Calculated properties

SCAN run on Mg₃Sn₂SiN₆ in P31m finished: energy of mixing from MgSnN2 and MgSiN2 in the P3m1 structure = -36.86 meV/atom